Relaxed structures from a DFT study of these cases:
- B on Si's site with added H near the interface of SiO2 on Si(001) (model 3)
- B on Si's site near the interface of SiO2 on Si(001) (model 3)

They can include metastable forms and reference structures, such as a clean host or a free molecule. Learned potentials proposed many of the starting structures, and made any amorphous part.

A periodic cell (BH6O69Si132, charge -1), relaxed in r2SCAN:
208
Lattice="10.8886 0 0 0 10.8886 0 0.5359 0.1607 30.0152" pbc="T T T"
O 8.304 2.74 0.243
O 2.811 8.225 0.153
Si 4.388 4.093 0.631
Si 1.669 7.126 0.617
Si 3.933 9.344 0.629
Si 1.289 1.281 0.686
Si 9.15 9.101 0.742
Si 7.248 1.584 0.775
Si 7.444 7.402 0.764
Si 9.419 3.794 0.861
Si 2.815 5.422 1.838
Si 5.571 8.236 1.939
Si 2.83 0.066 1.969
Si 8.303 5.546 1.973
Si 0.089 8.223 1.977
Si 5.661 2.777 2.06
Si 8.304 10.863 2.08
Si 10.923 2.61 2.16
Si 4.202 6.793 3.25
Si 4.209 1.417 3.338
Si 1.464 4.108 3.301
Si 1.439 9.608 3.342
Si 6.951 4.2 3.393
Si 9.691 6.823 3.38
Si 6.828 9.605 3.395
Si 9.611 1.291 3.516
Si 2.832 8.189 4.622
Si 2.831 2.781 4.686
Si 8.27 2.777 4.743
Si 0.141 5.461 4.723
Si 5.53 5.512 4.717
Si 8.256 8.213 4.684
Si 5.519 0.076 4.759
Si 0.124 10.884 4.814
Si 1.487 6.861 6.048
Si 4.15 9.559 6.047
Si 1.471 1.428 6.082
Si 6.887 1.446 6.099
Si 4.172 4.149 6.068
Si 9.648 4.122 6.086
Si 6.891 6.881 6.069
Si 9.598 9.546 6.105
Si 2.812 0.045 7.413
Si 8.253 0.071 7.443
Si 5.53 2.807 7.438
Si 2.824 5.516 7.438
Si 8.259 5.503 7.4
Si 5.523 8.241 7.436
Si 10.986 8.195 7.42
Si 10.992 2.772 7.456
Si 4.16 1.429 8.754
Si 9.607 1.43 8.822
Si 1.458 4.151 8.795
Si 6.896 4.178 8.786
Si 9.612 6.85 8.768
Si 4.165 6.888 8.818
Si 1.438 9.588 8.77
Si 6.869 9.623 8.799
Si 5.497 0.119 10.142
Si 10.988 0.055 10.146
Si 2.832 2.786 10.132
Si 10.959 5.498 10.133
Si 8.247 8.228 10.101
Si 8.236 2.825 10.164
Si 5.545 5.531 10.161
Si 2.78 8.259 10.168
Si 1.472 1.432 11.487
Si 6.815 1.513 11.512
Si 4.188 4.147 11.503
Si 9.609 4.179 11.535
Si 1.401 6.859 11.497
Si 6.896 6.917 11.513
Si 9.602 9.571 11.461
Si 4.133 9.669 11.51
Si 8.197 0.079 12.71
Si 11.009 2.791 12.821
Si 2.809 5.507 12.808
Si 5.52 8.321 12.816
Si 2.793 0.126 12.934
Si 8.248 5.563 12.9
Si 10.888 8.173 12.865
Si 5.502 2.87 12.991
Si 9.555 1.405 14.022
Si 4.152 6.922 14.101
Si 1.398 9.527 14.14
Si 1.475 4.152 14.193
Si 6.878 9.721 14.154
Si 6.881 4.311 14.337
Si 4.128 1.5 14.381
Si 9.511 6.919 14.362
Si 8.338 2.808 15.447
Si 10.78 10.802 15.368
Si 11.008 5.496 15.548
Si 2.845 8.285 15.496
Si 5.548 0.119 15.64
Si 5.657 5.951 15.628
Si 2.974 3.091 15.728
Si 7.997 8.302 15.66
H 5.528 8.38 15.911
O 0.941 0.922 16.129
B 6.3 7.638 16.633
Si 10.034 3.748 16.769
Si 4.129 4.773 16.846
Si 1.713 6.694 16.803
Si 7.217 1.331 16.855
Si 4.478 9.296 16.918
Si 9.241 9.841 16.893
Si 0.741 2.082 17.239
O 2.256 2.682 17.202
O 8.292 0.205 17.405
O 2.884 5.705 17.394
O 6.775 2.279 18.12
O 4.86 4.113 18.145
H 9.533 4.144 18.104
O 0.911 7.321 18.075
O 9.89 9.161 18.251
O 11.172 1.295 18.579
Si 6.244 7.858 18.651
Si 6.231 3.628 18.837
O 7.327 4.832 18.874
O 9.367 6.624 18.9
Si 10.498 7.79 18.887
O 6.436 9.413 19.289
Si 7.852 6.296 19.449
O 4.927 7.254 19.484
Si 10.918 1.18 20.158
O 5.829 3.204 20.34
O 4.957 0.68 20.439
O 11.023 8.107 20.39
O 9.331 1.077 20.526
Si 5.831 10.199 20.586
O 0.727 10.71 20.727
O 0.673 2.495 20.806
O 3.307 2.643 20.998
Si 4.634 7.536 21.047
Si 4.846 2.171 21.097
O 8.014 6.117 21.08
O 1.748 4.782 21.395
O 3.107 7.125 21.399
O 4.905 9.11 21.372
Si 10.983 9.371 21.386
O 7.088 10.712 21.464
Si 1.895 3.164 21.603
Si 8.633 0.157 21.674
O 9.426 9.641 21.744
O 5.61 6.642 21.98
Si 2.423 5.955 22.271
Si 7.043 6.016 22.363
O 5.354 2.269 22.648
O 6.914 4.469 22.834
O 0.867 9.049 22.766
O 8.793 0.929 23.081
O 1.704 2.699 23.137
O 3.583 5.198 23.111
O 1.397 6.573 23.359
Si 6.156 3.282 23.63
O 7.606 6.904 23.599
H 2.006 3.244 23.869
Si 0.705 7.924 23.911
O 10.051 7.604 24.211
Si 8.145 1.118 24.535
O 7.181 2.41 24.525
O 5.164 3.98 24.709
Si 3.936 5.012 24.66
Si 8.641 7.139 24.805
O 7.315 10.667 24.95
O 2.63 4.305 25.321
O 4.245 6.442 25.336
O 1.374 8.446 25.277
O 9.367 1.398 25.558
O 8.798 5.717 25.58
O 5.559 8.737 25.739
O 8.108 8.292 25.829
H 2.822 10.47 25.767
Si 6.994 9.466 25.987
O 0.779 2.678 26.2
Si 4.642 7.578 26.419
Si 2.17 9.312 26.387
Si 2.049 3.57 26.634
Si 10.193 2.185 26.686
O 3.31 8.303 26.995
O 9.386 3.54 27.086
Si 9.027 5.125 27.062
O 3.199 2.624 27.25
O 5.383 4.143 27.433
O 1.145 9.861 27.527
O 6.969 10.146 27.466
O 5.473 6.813 27.59
O 5.418 1.433 27.718
O 1.692 4.724 27.697
O 10.249 5.992 27.709
O 10.422 1.12 27.89
O 7.678 5.339 27.916
Si 4.622 2.814 27.985
Si 6.09 5.424 28.151
Si 6.174 0.221 28.495
Si 0.624 5.518 28.605
Si 11.093 10.686 28.56
O 9.964 9.692 29.172
O 1.401 6.752 29.294
H 7.689 7.341 29.344
O 5.092 10.208 29.297
O 7.222 0.931 29.49
O 4.413 3.108 29.569
H 2.313 2.389 29.692
O 10.927 4.477 29.679
O 5.794 5.333 29.746
O 1.043 0.263 29.859

A periodic cell (BH6O69Si132, net moment 1 μB), relaxed in r2SCAN:
208
Lattice="10.8886 0 0 0 10.8886 0 0.5359 0.1607 30.0152" pbc="T T T"
O 2.821 8.178 0.148
O 8.33 2.697 0.227
Si 1.675 7.085 0.611
Si 3.935 9.303 0.622
Si 1.281 1.242 0.693
Si 4.385 4.073 0.655
Si 7.45 7.348 0.736
Si 9.143 9.058 0.719
Si 7.257 1.558 0.759
Si 9.453 3.739 0.848
Si 2.813 5.388 1.844
Si 8.327 5.498 1.939
Si 5.582 8.186 1.912
Si 2.833 0.019 1.956
Si 0.092 8.187 1.952
Si 5.68 2.745 2.05
Si 8.306 10.82 2.053
Si 0.049 2.568 2.172
Si 4.219 6.746 3.23
Si 4.227 1.367 3.311
Si 1.48 4.062 3.299
Si 9.71 6.772 3.349
Si 1.452 9.553 3.322
Si 6.984 4.152 3.371
Si 6.842 9.552 3.365
Si 9.621 1.229 3.497
Si 2.85 8.135 4.596
Si 8.274 8.158 4.646
Si 2.854 2.726 4.661
Si 8.289 2.719 4.719
Si 0.155 5.414 4.702
Si 5.553 5.458 4.682
Si 5.535 10.909 4.727
Si 0.139 10.825 4.789
Si 1.494 1.367 6.044
Si 4.202 4.088 6.033
Si 1.512 6.802 6.02
Si 6.916 6.82 6.025
Si 4.175 9.498 6.011
Si 6.909 1.382 6.067
Si 9.671 4.061 6.053
Si 9.619 9.481 6.071
Si 5.554 2.742 7.4
Si 11.02 2.708 7.414
Si 8.278 5.439 7.353
Si 2.853 5.45 7.399
Si 11.007 8.132 7.383
Si 5.554 8.174 7.39
Si 2.835 10.868 7.366
Si 8.279 10.892 7.404
Si 4.185 1.356 8.703
Si 1.491 4.077 8.749
Si 6.93 4.105 8.738
Si 9.634 6.777 8.717
Si 1.467 9.522 8.721
Si 9.642 1.359 8.775
Si 4.206 6.816 8.769
Si 6.903 9.543 8.754
Si 2.858 2.701 10.083
Si 8.274 2.752 10.109
Si 10.981 5.422 10.067
Si 5.582 5.451 10.111
Si 2.818 8.188 10.101
Si 8.283 8.151 10.06
Si 5.525 10.926 10.077
Si 11.027 10.877 10.099
Si 6.854 1.418 11.431
Si 4.228 4.05 11.436
Si 1.438 6.781 11.405
Si 9.655 9.492 11.407
Si 4.162 9.596 11.445
Si 1.505 1.355 11.456
Si 9.654 4.096 11.477
Si 6.934 6.83 11.462
Si 8.245 10.893 12.632
Si 2.811 5.397 12.697
Si 5.532 8.233 12.738
Si 11.04 2.713 12.789
Si 8.301 5.472 12.837
Si 10.973 8.104 12.794
Si 5.543 2.751 12.908
Si 2.836 10.931 12.892
Si 9.584 1.318 13.981
Si 4.132 6.817 13.983
Si 1.532 4.069 14.146
Si 1.448 9.459 14.121
Si 6.91 9.618 14.071
Si 6.936 4.159 14.229
Si 4.168 1.415 14.341
Si 9.624 6.824 14.256
Si 10.814 10.736 15.332
Si 8.383 2.72 15.424
Si 5.676 5.785 15.416
Si 11.08 5.426 15.497
Si 2.855 8.146 15.473
Si 8.142 8.205 15.511
Si 5.657 0.091 15.59
Si 3.032 3.019 15.693
B 6.359 7.543 15.994
O 0.954 0.85 16.128
Si 4.932 8.889 16.261
Si 10.079 3.702 16.715
Si 4.193 4.709 16.807
Si 1.739 6.587 16.841
Si 9.271 9.766 16.834
Si 7.283 1.262 16.87
Si 0.775 2.041 17.207
O 2.299 2.622 17.158
O 2.957 5.633 17.397
O 8.308 10.979 17.408
H 9.587 4.122 18.045
O 6.793 2.173 18.143
O 4.971 4.111 18.109
O 0.934 7.177 18.136
O 9.945 9.067 18.153
H 4.391 7.774 18.294
O 11.19 1.314 18.57
Si 6.282 3.539 18.851
O 7.43 4.698 18.902
O 9.354 6.6 18.939
O 6.809 7.261 18.9
Si 10.516 7.744 18.893
Si 5.434 8.039 19.312
Si 7.879 6.162 19.448
O 5.643 9.679 19.417
Si 10.931 1.328 20.156
O 5.843 3.173 20.354
O 10.999 8.201 20.372
O 9.343 1.304 20.532
O 0.71 2.689 20.684
O 4.599 0.844 20.834
O 0.672 10.839 20.762
Si 5.572 10.449 20.861
O 3.291 3.069 21.057
O 7.898 6.166 21.06
O 7.028 0.132 21.225
Si 4.737 2.409 21.25
O 1.646 5.07 21.43
Si 10.877 9.485 21.351
Si 4.782 7.754 21.503
Si 8.569 0.339 21.588
Si 1.807 3.44 21.59
O 9.294 9.778 21.573
O 3.219 7.32 21.65
O 5.029 9.33 21.931
Si 2.41 6.126 22.392
O 5.694 6.754 22.399
Si 7.172 6.092 22.495
O 5.278 2.549 22.77
O 0.679 9.161 22.761
O 7.089 4.54 22.943
O 8.68 0.989 23.057
O 1.51 2.911 23.083
O 3.511 5.23 23.172
O 1.411 6.762 23.484
O 7.99 6.995 23.544
Si 6.212 3.438 23.747
H 1.943 3.309 23.846
Si 0.774 8.152 24.009
Si 8.089 1.13 24.546
O 7.137 2.436 24.606
O 10.229 7.81 24.631
Si 3.907 5.074 24.72
O 5.286 4.255 24.785
Si 8.775 7.22 24.93
O 7.265 10.664 24.922
O 1.662 8.848 25.145
O 2.689 4.184 25.321
O 4.045 6.517 25.411
O 9.335 1.375 25.545
O 8.848 5.757 25.629
O 5.507 8.737 25.733
O 8.043 8.303 25.889
Si 6.935 9.48 25.985
H 3.032 10.721 26.121
O 0.748 2.633 26.171
Si 4.579 7.619 26.471
Si 2.286 9.512 26.48
Si 2.008 3.528 26.629
Si 10.16 2.168 26.677
O 9.371 3.533 27.071
Si 8.993 5.11 27.101
O 3.309 8.397 27.104
O 3.103 2.588 27.344
O 6.92 10.176 27.448
O 5.252 4.144 27.46
O 1.113 9.912 27.527
O 1.608 4.752 27.589
O 5.433 6.81 27.592
O 5.362 1.437 27.735
O 10.156 5.974 27.845
O 10.365 1.125 27.901
O 7.594 5.275 27.874
Si 4.546 2.797 28.033
Si 6.018 5.406 28.149
Si 6.136 0.228 28.498
Si 0.605 5.483 28.616
Si 11.045 10.696 28.57
O 9.933 9.665 29.151
O 1.414 6.699 29.293
H 7.697 7.282 29.317
O 5.076 10.191 29.298
O 7.202 0.93 29.475
O 4.388 3.074 29.622
H 2.303 2.335 29.69
O 11.007 4.382 29.681
O 5.763 5.318 29.751
O 0.972 0.253 29.89

A periodic cell (BH6O69Si132, charge +1), relaxed in r2SCAN:
208
Lattice="10.8886 0 0 0 10.8886 0 0.5359 0.1607 30.0152" pbc="T T T"
O 8.328 2.699 0.235
O 2.819 8.182 0.152
Si 4.372 4.086 0.648
Si 1.669 7.093 0.613
Si 3.934 9.305 0.625
Si 1.284 1.243 0.702
Si 7.446 7.354 0.744
Si 9.134 9.067 0.724
Si 7.251 1.563 0.762
Si 9.45 3.75 0.838
Si 2.806 5.395 1.85
Si 8.323 5.5 1.942
Si 5.578 8.188 1.921
Si 2.835 0.018 1.964
Si 5.668 2.75 2.045
Si 0.085 8.191 1.955
Si 8.296 10.824 2.063
Si 0.052 2.583 2.167
Si 4.217 6.745 3.237
Si 4.228 1.366 3.316
Si 1.48 4.065 3.307
Si 1.45 9.551 3.326
Si 6.98 4.149 3.37
Si 9.709 6.77 3.353
Si 6.838 9.549 3.378
Si 9.624 1.235 3.492
Si 2.845 8.13 4.603
Si 2.851 2.72 4.667
Si 8.286 2.714 4.72
Si 0.151 5.41 4.711
Si 5.549 5.45 4.686
Si 8.272 8.149 4.655
Si 5.53 10.905 4.739
Si 0.135 10.823 4.789
Si 4.203 4.079 6.038
Si 1.51 6.795 6.029
Si 6.915 6.804 6.034
Si 4.169 9.487 6.023
Si 1.492 1.356 6.051
Si 6.911 1.374 6.074
Si 9.667 4.051 6.06
Si 9.618 9.474 6.074
Si 5.552 2.73 7.408
Si 11.015 2.693 7.421
Si 2.853 5.438 7.405
Si 8.273 5.42 7.368
Si 11.002 8.122 7.39
Si 5.552 8.157 7.396
Si 2.825 10.854 7.38
Si 8.278 10.879 7.411
Si 4.184 1.34 8.709
Si 9.633 6.761 8.724
Si 1.456 9.505 8.741
Si 9.642 1.34 8.786
Si 1.492 4.06 8.752
Si 6.928 4.08 8.76
Si 4.208 6.796 8.779
Si 6.904 9.524 8.758
Si 2.854 2.679 10.088
Si 8.274 2.719 10.132
Si 5.579 5.428 10.131
Si 10.982 5.401 10.069
Si 8.28 8.13 10.07
Si 2.817 8.167 10.108
Si 5.524 10.903 10.078
Si 11.014 10.859 10.126
Si 1.444 6.755 11.408
Si 9.642 9.461 11.437
Si 4.158 9.583 11.449
Si 1.505 1.338 11.469
Si 6.848 1.371 11.455
Si 4.228 4.013 11.452
Si 9.66 4.074 11.481
Si 6.941 6.804 11.477
Si 2.798 5.355 12.704
Si 5.516 8.203 12.735
Si 8.226 10.846 12.688
Si 11.035 2.691 12.799
Si 8.314 5.445 12.847
Si 10.987 8.077 12.801
Si 5.54 2.702 12.925
Si 2.842 10.916 12.905
Si 9.586 1.29 14.004
Si 4.128 6.777 13.968
Si 1.457 9.444 14.124
Si 6.869 9.554 14.134
Si 1.528 4.037 14.165
Si 6.951 4.109 14.215
Si 9.654 6.787 14.262
Si 4.164 1.379 14.384
Si 10.839 10.725 15.345
Si 8.387 2.696 15.443
Si 5.697 5.741 15.373
Si 11.093 5.399 15.527
Si 2.855 8.103 15.458
Si 8.198 8.158 15.541
Si 3.029 3.002 15.714
Si 5.641 10.945 15.679
B 6.421 7.477 15.957
O 0.978 0.838 16.142
Si 4.932 8.814 16.312
Si 10.078 3.682 16.739
Si 4.209 4.698 16.801
Si 7.307 1.249 16.911
Si 1.759 6.563 16.863
Si 9.304 9.764 16.852
Si 0.777 2.027 17.224
O 2.298 2.622 17.185
O 3.01 5.65 17.42
O 8.333 10.963 17.432
H 4.638 8.259 17.973
O 5.011 4.095 18.079
H 9.59 4.091 18.073
O 6.829 2.163 18.183
O 0.981 7.185 18.155
O 9.981 9.059 18.16
O 11.16 1.295 18.57
Si 6.307 3.545 18.858
O 7.444 4.716 18.893
O 9.39 6.594 18.909
O 6.851 7.281 18.861
Si 10.552 7.74 18.906
Si 5.573 8.195 19.237
Si 7.922 6.167 19.436
O 5.895 9.785 19.433
Si 10.911 1.317 20.162
O 5.846 3.217 20.359
O 11.005 8.189 20.391
O 9.326 1.291 20.555
O 0.694 2.68 20.675
O 4.633 0.876 20.775
O 0.664 10.83 20.753
Si 5.625 10.509 20.888
O 3.277 3.073 21.005
O 7.955 6.198 21.044
Si 4.727 2.437 21.23
O 7.024 0.172 21.426
O 1.622 5.051 21.421
Si 4.695 7.78 21.357
Si 10.88 9.482 21.364
O 3.162 7.298 21.503
Si 1.799 3.426 21.576
O 9.293 9.767 21.581
Si 8.6 0.342 21.663
O 4.957 9.334 21.82
O 5.658 6.753 22.139
Si 2.398 6.125 22.347
Si 7.119 6.103 22.427
O 5.235 2.551 22.758
O 0.702 9.186 22.767
O 7.014 4.554 22.86
O 8.801 0.982 23.122
O 1.542 2.88 23.066
O 3.532 5.278 23.133
O 1.432 6.784 23.444
O 7.799 7.007 23.564
Si 6.185 3.449 23.715
H 1.944 3.3 23.835
Si 0.728 8.133 23.989
O 7.154 2.463 24.539
O 10.138 7.744 24.452
Si 8.105 1.153 24.568
Si 3.897 5.099 24.694
O 5.267 4.262 24.763
Si 8.697 7.219 24.891
O 7.247 10.701 24.917
O 1.522 8.779 25.213
O 2.663 4.224 25.286
O 4.054 6.542 25.38
O 9.301 1.396 25.618
O 8.796 5.771 25.614
O 5.509 8.755 25.723
O 8.054 8.344 25.863
Si 6.931 9.508 25.979
H 2.956 10.692 26.016
O 0.736 2.666 26.169
Si 4.575 7.638 26.457
Si 2.236 9.5 26.473
Si 2.004 3.56 26.609
Si 10.159 2.203 26.715
O 9.368 3.571 27.088
Si 8.983 5.147 27.096
O 3.298 8.413 27.078
O 3.113 2.623 27.304
O 6.916 10.193 27.444
O 5.277 4.153 27.452
O 1.613 4.779 27.581
O 5.42 6.823 27.581
O 1.122 9.942 27.562
O 5.35 1.446 27.74
O 10.166 6.014 27.806
O 10.392 1.169 27.941
O 7.597 5.319 27.891
Si 4.546 2.817 28.02
Si 6.016 5.427 28.149
Si 6.13 0.239 28.5
Si 0.598 5.507 28.599
Si 11.041 10.718 28.598
O 9.918 9.686 29.158
O 1.407 6.714 29.294
H 7.689 7.293 29.326
O 5.078 10.194 29.303
O 7.199 0.938 29.476
O 4.366 3.1 29.607
H 2.304 2.306 29.67
O 10.979 4.406 29.655
O 5.748 5.338 29.749
O 0.952 0.245 29.939

A periodic cell (BH6O69Si132, charge -1), relaxed in r2SCAN:
208
Lattice="10.8886 0 0 0 10.8886 0 0.5359 0.1607 30.0152" pbc="T T T"
O 2.823 8.177 0.139
O 8.332 2.697 0.22
Si 1.679 7.082 0.608
Si 3.937 9.301 0.619
Si 1.283 1.245 0.688
Si 4.391 4.068 0.657
Si 7.456 7.347 0.731
Si 9.151 9.056 0.714
Si 7.261 1.558 0.756
Si 9.454 3.736 0.85
Si 2.816 5.385 1.839
Si 8.33 5.498 1.937
Si 0.098 8.185 1.949
Si 5.585 8.185 1.906
Si 2.834 0.019 1.95
Si 8.311 10.82 2.046
Si 5.686 2.744 2.052
Si 0.05 2.563 2.172
Si 4.222 6.745 3.225
Si 4.229 1.366 3.308
Si 1.482 4.061 3.294
Si 9.713 6.773 3.347
Si 1.456 9.553 3.32
Si 6.988 4.153 3.372
Si 6.846 9.553 3.357
Si 9.622 1.227 3.497
Si 2.855 8.134 4.593
Si 8.277 8.161 4.643
Si 2.857 2.727 4.658
Si 8.293 2.719 4.72
Si 0.159 5.414 4.698
Si 5.554 5.459 4.681
Si 5.541 10.908 4.721
Si 0.142 10.825 4.788
Si 1.496 1.369 6.042
Si 4.204 4.09 6.031
Si 1.514 6.803 6.017
Si 6.917 6.826 6.021
Si 4.181 9.498 6.007
Si 6.91 1.383 6.065
Si 9.675 4.063 6.051
Si 9.621 9.482 6.07
Si 8.28 5.445 7.344
Si 0.134 2.711 7.414
Si 5.556 2.743 7.397
Si 2.855 5.453 7.399
Si 11.011 8.133 7.38
Si 5.557 8.178 7.391
Si 2.842 10.871 7.357
Si 8.281 10.894 7.404
Si 4.187 1.357 8.7
Si 6.931 4.114 8.728
Si 9.634 6.781 8.712
Si 1.476 9.526 8.711
Si 9.644 1.363 8.774
Si 1.492 4.081 8.751
Si 4.206 6.82 8.77
Si 6.905 9.549 8.757
Si 2.862 2.703 10.083
Si 8.273 2.764 10.1
Si 10.979 5.428 10.066
Si 5.586 5.456 10.107
Si 2.819 8.194 10.102
Si 8.287 8.154 10.06
Si 5.525 10.931 10.08
Si 11.037 10.879 10.088
Si 6.857 1.436 11.421
Si 4.228 4.057 11.432
Si 1.434 6.788 11.403
Si 9.667 9.502 11.394
Si 1.507 1.357 11.454
Si 9.65 4.103 11.476
Si 6.927 6.842 11.46
Si 4.167 9.594 11.451
Si 8.25 10.902 12.6
Si 2.82 5.416 12.689
Si 11.041 2.72 12.783
Si 8.292 5.482 12.836
Si 10.971 8.113 12.797
Si 5.539 8.241 12.757
Si 5.543 2.762 12.908
Si 2.835 10.931 12.894
Si 9.579 1.323 13.96
Si 4.13 6.831 14.002
Si 1.535 4.082 14.132
Si 1.454 9.455 14.133
Si 6.926 9.643 14.055
Si 6.923 4.178 14.238
Si 4.176 1.415 14.335
Si 9.606 6.843 14.258
Si 10.799 10.735 15.32
Si 8.375 2.72 15.407
Si 5.668 5.809 15.438
Si 11.077 5.439 15.479
Si 2.883 8.171 15.498
Si 8.107 8.221 15.503
Si 5.657 10.959 15.569
Si 3.033 3.024 15.678
B 6.312 7.586 15.994
O 0.933 0.852 16.122
Si 4.941 8.903 16.351
Si 10.072 3.71 16.69
Si 7.261 1.259 16.844
Si 4.186 4.711 16.801
Si 1.734 6.604 16.824
Si 9.252 9.761 16.818
O 2.293 2.62 17.141
Si 0.768 2.051 17.191
O 8.296 0.095 17.396
O 2.932 5.619 17.38
H 9.575 4.133 18.018
O 6.788 2.178 18.127
O 4.944 4.105 18.12
O 0.914 7.166 18.131
O 9.934 9.076 18.15
H 4.252 7.544 18.505
O 11.202 1.332 18.57
Si 6.267 3.534 18.84
O 7.412 4.697 18.91
O 9.335 6.606 18.947
O 6.79 7.264 18.936
Si 10.5 7.747 18.879
Si 5.381 7.996 19.323
O 5.53 9.649 19.433
Si 7.86 6.163 19.451
Si 10.932 1.335 20.149
O 5.838 3.152 20.349
O 10.989 8.205 20.363
O 9.342 1.31 20.52
O 0.705 2.694 20.699
O 0.665 10.845 20.766
O 4.582 0.832 20.882
Si 5.546 10.427 20.868
O 3.291 3.066 21.081
O 7.895 6.147 21.068
O 7.022 0.116 21.156
Si 4.739 2.402 21.258
Si 10.867 9.486 21.339
O 1.661 5.081 21.43
Si 4.828 7.751 21.543
Si 8.55 0.339 21.554
Si 1.806 3.449 21.595
O 9.287 9.785 21.572
O 3.251 7.333 21.704
O 5.063 9.33 21.99
Si 2.425 6.131 22.399
Si 7.197 6.09 22.512
O 5.718 6.751 22.478
O 5.293 2.56 22.776
O 0.66 9.154 22.756
O 8.63 0.997 23.026
O 7.124 4.539 22.977
O 1.492 2.937 23.093
O 3.51 5.215 23.181
O 1.413 6.757 23.491
O 8.055 6.996 23.533
H 1.944 3.33 23.848
Si 6.225 3.441 23.757
Si 0.789 8.154 24.007
Si 8.085 1.127 24.53
O 7.132 2.43 24.63
Si 3.917 5.069 24.724
O 10.263 7.816 24.682
O 5.298 4.259 24.796
Si 8.802 7.22 24.936
O 7.276 10.657 24.923
O 1.698 8.867 25.121
O 2.704 4.177 25.334
O 4.044 6.514 25.416
O 9.352 1.373 25.507
O 8.857 5.754 25.631
O 5.515 8.733 25.734
O 8.05 8.296 25.889
Si 6.944 9.474 25.983
H 3.051 10.728 26.135
O 0.757 2.625 26.17
Si 4.585 7.616 26.469
Si 2.3 9.516 26.471
Si 2.014 3.52 26.633
Si 10.163 2.158 26.655
O 9.373 3.521 27.056
Si 8.996 5.098 27.097
O 3.316 8.398 27.102
O 3.104 2.577 27.353
O 6.927 10.171 27.446
O 5.247 4.141 27.46
O 1.116 9.907 27.509
O 1.61 4.744 27.592
O 5.44 6.806 27.59
O 5.368 1.433 27.728
O 10.157 5.96 27.848
O 10.355 1.109 27.876
O 7.595 5.258 27.867
Si 4.55 2.79 28.035
Si 6.021 5.4 28.147
Si 6.141 0.225 28.494
Si 0.607 5.476 28.619
Si 11.049 10.691 28.554
O 9.944 9.658 29.143
O 1.415 6.697 29.288
H 7.704 7.28 29.311
O 5.078 10.189 29.291
O 7.205 0.93 29.47
O 4.401 3.063 29.623
H 2.307 2.348 29.696
O 11.012 4.377 29.684
O 5.767 5.313 29.747
O 0.981 0.264 29.864
